Formula  Space group  Functional  Volume [Å³ per atom]
C26H8I2F14N2O4  P-1, #2  SevenNet-l3i5+D3(BJ) (machine-learned potential)  11.9
Sr3Sc2O7  I4/mmm, #139  MACE-MPA-0 (machine-learned potential)  14.8
TiWCo6  Fm-3m, #225  r2SCAN  11.2
AlNbCN  C2/m, #12  MACE-MPA-0 (machine-learned potential)  10.5